First-principles data

Task: estimate the DFT-r2SCAN result for a substitutional Er impurity at the C site in beta-SiC (remark: this charge state isn't settled).
Answer: distance from the Er atom to its nearest neighbour, C (charge +1) 2.43 Å and displacement of the Er atom from the lattice site (charge +1) 0.93 Å